Within HSE06 with spin–orbit coupling, electrons in the conduction band of TaON [I41md] is found to have a thermopower at 600 K for a doping level of 1e+18 cm⁻³ of -508 μV/K, a thermopower at 600 K for a doping level of 1e+19 cm⁻³ of -312 μV/K and a thermopower at 600 K for a doping level of 1e+20 cm⁻³ of -134 μV/K. Within HSE06 with spin–orbit coupling, electrons in the conduction band of Sr2CaP2 (strontium calcium phosphide) [Cmc21] is found to have a thermopower at 600 K for a doping level of 1e+18 cm⁻³ of -499 μV/K, a thermopower at 600 K for a doping level of 1e+19 cm⁻³ of -304 μV/K, a thermopower at 600 K for a doping level of 1e+20 cm⁻³ of -136 μV/K and a thermopower at 600 K for a doping level of 1e+21 cm⁻³ of -79 μV/K.